Calculated properties

Within a mean-field microkinetic model on RPBE//rev-vdW-DF2 (worse than guessing on published processes), thermal ALD of Rh on Rh(111) from Rh(Me-amd)(CO)2, then N2H4 (doses: 10 Pa for 2 s then 100 Pa for 10 s, with 5 s purges, Me-amd: N,N'-dimethylacetamidinate) (remark: this model missed its lab check; the model has no sink for the precursor's carbon, so any that stays limits growth; self-limited growth; not yet steady; growth that counts as self-limited may still rise with the dose) is found to have a net Rh growth per cycle (200 °C) of 0.25 atoms/nm².